Simulation summary

perovskite SrZrO3 with 1 La for Sr and 1 N for O in 8 formula units, lowest arrangement found, stress-free, space group Pm, pseudocubic axes a ≤ b ≤ c, single domain at 0 K and fixed strain by PBEsol (remark: the same calculation in r2SCAN+rVV10 missed its lab check; the cell is polar, so this may be a frozen ferroelectric's response) => lowest principal static dielectric constant 36.8, intermediate principal static relative permittivity 39.6, largest principal component of the total (electronic + ionic) static dielectric tensor 42.3
zb-GaN:Mg,Mo with Mg on 6.25% and Mo on 2.08% of cation sites, relaxed lattice parameters and positions (zero stress), one Ga₄₄Mg₃MoN₄₈ SQS, no configurational averaging by r2SCAN+rVV10 => effective coordination number of N 3.9, average bond length l_av of N 1.948 Å